Calculated properties

compound, space group, functional, result
O₇Si₂SrTi, C2, r2SCAN, effective mass of holes in a direction inclined at 21° to [101̄] 1.7 m_0; effective mass of holes in a direction inclined at 2° to [101] 3.6 m_0; hole effective mass along the b axis 6.5 m_0
Cs2CuCl7, I4/mmm, r2SCAN+rVV10, valence-band hole effective mass within the ab plane 1.7 m_0; hole mass parallel to the c-axis 7.0 m_0
AcCaN₄Tc, P2₁/m, r2SCAN, hole effective mass along the b axis 0.77 m_0; mh* (2° from a) 5.4 m_0; mh* (2° from c*) 26 m_0
C₆H₄N₂O₁₀Zn, C2/c, r2SCAN+rVV10, hole effective mass mh* at 6° from [001] 4.9 m_0; hole effective mass along the b axis 7.1 m_0; mh at 6° to the (100) plane normal 17 m_0
H₃O₃Pm, P6₃/m, r2SCAN, valence-band hole effective mass within the ab plane 2.4 m_0; hole mass parallel to the c-axis 0.70 m_0
Cl₅KLiSc, C2/c, r2SCAN+rVV10, mh at 5° to the (100) plane normal 3.6 m_0; hole effective mass along the b axis 4.4 m_0; hole effective mass mh* at 5° from [001] 9.4 m_0
BiCrAsO6, C2, r2SCAN+U, effective mass of holes in a direction inclined at 19° to [101] 0.76 m_0; effective mass of holes in a direction inclined at 18° to [101̄] 1.4 m_0; hole effective mass along the b axis 2.0 m_0
CsF₅RbSb, Cmcm, r2SCAN, hole mass parallel to the c-axis 5.6 m_0; hole effective mass along the b axis 12 m_0; hole mass along the a-axis 24 m_0